Q: What does HSE06 give for the Ge(S) defect in ordered ZnSe0.25S0.75 in No. 215 (ordered alloy)?
A: The nearest-neighbour Ge–Zn distance, charge state -1 is 2.37 Å, the Ge off-site displacement, q = -1 is 0.02 Å, the nearest-neighbour Ge–Zn distance, charge state -2 is 2.32 Å and the Ge off-site displacement, q = -2 is 0.02 Å.